Computed values

According to r2SCAN, chromium nitride (P6_3mc, no. 186) has an average DOS within approximately ±0.4 eV of the Fermi level of 0.599 states/eV per atom and a total energy with respect to the P63/mmc structure of -13.10 meV per atom.
At the r2SCAN+rVV10 level, MgCoNi3O8 (R-3m, no. 166) (-1.5% biaxial strain in the (11-20) plane) shows an average DOS within approximately ±0.4 eV of the Fermi level of 0.621 states/eV per atom, a strain energy of 3.525 meV per atom and a mean in-plane stress (negative in compression) of -3.914 GPa.
At the HSE06 level, Ti7Ni6 (R-3m, no. 166) (+0.75% biaxial strain in the (0001) plane) (remark: doubtful: the cell's symmetry or starting geometry may have kept it from a lower structure) shows an average DOS within approximately ±0.4 eV of the Fermi level of 0.895 states/eV per atom, a strain energy of 5.634 meV per atom and a mean in-plane stress (negative in compression) of 1.958 GPa.
According to r2SCAN, Ba3ZrTiRuO9 (Amm2, no. 38) (on the lattice of Sr3ZrTiRuO9) has an average DOS within approximately ±0.4 eV of the Fermi level of 0.284 states/eV per atom.
At the vdW-DF2 level, Ta2Ni3PdAu2 (C222, no. 21) shows an average DOS within approximately ±0.4 eV of the Fermi level of 0.751 states/eV per atom.
At the r2SCAN+D3(BJ) level, NbWZr2S8 (P3m1) (at 0.5 GPa) shows an average DOS within approximately ±0.4 eV of the Fermi level of 0.321 states/eV per atom.
At the HSE06 level, BaSrZrTaO6 (P4/nmm, no. 129) (+2.25% shear strain between [001] and [110]) shows an average DOS within approximately ±0.4 eV of the Fermi level of 0.173 states/eV per atom, a strain energy of 1.614 meV per atom and a σ_shear of 1.613 GPa.
At the HSE06 level, HfRuGe (Pnma, no. 62) shows an average DOS within approximately ±0.4 eV of the Fermi level of 0.182 states/eV per atom.
At the HSE06 level, Cu2ZnGeSTe3 (Amm2) shows an average DOS within approximately ±0.4 eV of the Fermi level of 0.202 states/eV per atom.
According to HSE12s, CrPS2 (C2/m, no. 12) has an average DOS within approximately ±0.4 eV of the Fermi level of 0.195 states/eV per atom and a largest atomic spin magnetic moment of 2.948 μB.
At the PBEsol level, BaCuTeO6 (P312, no. 149) shows an average DOS within approximately ±0.4 eV of the Fermi level of 0.478 states/eV per atom.
At the r2SCAN level, Ta2WSi2C5 (P3m1) shows an average DOS within approximately ±0.4 eV of the Fermi level of 0.354 states/eV per atom.
According to vdW-DF, NbVN2 (Imm2) has an average DOS within approximately ±0.4 eV of the Fermi level of 0.233 states/eV per atom.
According to r2SCAN, LaY3Si4 (Amm2, no. 38) (Amm2 order with 50% unlike pairs) has an average DOS within approximately ±0.4 eV of the Fermi level of 0.608 states/eV per atom and a relative energy taking the Amm2 atomic ordering with 39% unlike-species pairs as zero of -20.63 meV per atom.
At the r2SCAN level, Pt2CoPdNi4Si4 (Amm2) (-1% biaxial strain in the (001) plane) shows an average DOS within approximately ±0.4 eV of the Fermi level of 0.316 states/eV per atom, a strain energy of 2.507 meV per atom and a mean in-plane stress (negative in compression) of -3.370 GPa.
According to PBEsol, Sr2Mg2SiGe (P4mm, no. 99) has an average DOS within approximately ±0.4 eV of the Fermi level of 0.168 states/eV per atom.
According to BEEF-vdW, Cu4P6N12O (I-43m, no. 217) has an average DOS within approximately ±0.4 eV of the Fermi level of 0.505 states/eV per atom, a spin polarization ratio near the Fermi energy of -41.83 % and a largest atomic spin magnetic moment of 0.501 μB.
At the r2SCAN+D3(BJ) level, niobium disulfide (P6_3/mmc, no. 194) (-1% uniaxial strain along [11-20]) shows an average DOS within approximately ±0.4 eV of the Fermi level of 0.569 states/eV per atom, a strain energy of 0.882 meV per atom and a σ_uniaxial (tensile > 0) of -1.664 GPa.
According to PBEsol, In2AlAs3 (Cmcm, no. 63) (on the lattice of In2AlSb3) has an average DOS within approximately ±0.4 eV of the Fermi level of 0.525 states/eV per atom.
At the r2SCAN+rVV10 level, PbGe14Si (P3m1, no. 156) shows an average DOS within approximately ±0.4 eV of the Fermi level of 0.096 states/eV per atom.
According to r2SCAN+D3(BJ), ordered HfS1.5Se0.5 (R3m, no. 160) (on the lattice of Mo2S3Se) has an average DOS within approximately ±0.4 eV of the Fermi level of 0.387 states/eV per atom.
According to vdW-DF3-opt1, Ti2V6C4AsP3 (Cm, no. 8) has an average DOS within approximately ±0.4 eV of the Fermi level of 0.417 states/eV per atom.
At the PBEsol level, UIrSi (Pnma, no. 62) (+0.5% biaxial strain in the (001) plane) shows an average DOS within approximately ±0.4 eV of the Fermi level of 1.722 states/eV per atom, a spin polarization ratio near the Fermi energy of 42.02 %, a largest atomic spin magnetic moment of 0.970 μB, a strain energy of 0.507 meV per atom and a mean in-plane stress (negative in compression) of 0.926 GPa.
At the rev-vdW-DF2 level, Mo3VS8 (P-6m2) (at 3 GPa) shows an average DOS within approximately ±0.4 eV of the Fermi level of 0.195 states/eV per atom, a spin polarization ratio near the Fermi energy of -9.72 % and a largest atomic spin magnetic moment of 0.472 μB.
At the r2SCAN level, Hf3Ta2Se9Te (P3m1, no. 156) shows an average DOS within approximately ±0.4 eV of the Fermi level of 0.305 states/eV per atom.
At the BLYP level, La4ZnCd2HgSi4 (C2, no. 5) (at 6 GPa) shows an average DOS within approximately ±0.4 eV of the Fermi level of 0.624 states/eV per atom.
At the AM05 level, Ti8CoZn3 (P4/mmm, no. 123) (+4.5% shear strain between [110] and [001]) shows an average DOS within approximately ±0.4 eV of the Fermi level of 0.895 states/eV per atom and a largest atomic spin magnetic moment of 0.003 μB.
According to HLE17, NbV2S2Se4 (P3m1) (no spin) (remark: doubtful: the average over energy may be far from the value at the Fermi level itself, and can even change the other way) has an average DOS within approximately ±0.4 eV of the Fermi level of 0.804 states/eV per atom.
According to r2SCAN-L, PtSi (Pnma) (on the lattice of PuSi) has an average DOS within approximately ±0.4 eV of the Fermi level of 0.435 states/eV per atom.
At the PBEsol level, YSc5SiSe3S2 (Cm, no. 8) shows an average DOS within approximately ±0.4 eV of the Fermi level of 0.436 states/eV per atom.
According to LDA, CrAsSiO (Pmmn, no. 59) (spins up-up-down-down) has an average DOS within approximately ±0.4 eV of the Fermi level of 0.326 states/eV per atom, a largest atomic spin magnetic moment of 2.791 μB and a magnetic energy difference ΔE vs. the FM-start calculation of -59.02 meV per Cr atom.
According to r2SCAN+SOC, HfTiZr2O2 (P1) (at 6 GPa) has an average DOS within approximately ±0.4 eV of the Fermi level of 0.315 states/eV per atom.